Simulation summary

Calculations on the (001) surface of ScTaGa (P4/nmm) (14.9 Å film) with rev-vdW-DF2 (remark: doubtful) yield a density of states within about 0.2 eV of the Fermi level of 0.551 states/eV per atom. With HSEsol, we obtain for a (110)-oriented surface of Nb$_{8}$Pt (I4/mmm) (13.7 Å thick film) a density of states within about 0.2 eV of the Fermi level of 0.767 states/eV per atom. With r2SCAN+SOC, we obtain for a (0001)-oriented surface of Sc$_{4}$HfAl$_{2}$ (R$\bar{3}$m) (7.3 Å thick film) a density of states within about 0.2 eV of the Fermi level of 1.476 states/eV per atom. With GGA-PBEsol, we obtain for a (001)-oriented surface of In$_{2}$BiTe (Cmcm) (6.1 Å thick film) (remark: doubtful) a density of states within about 0.2 eV of the Fermi level of 0.426 states/eV per atom.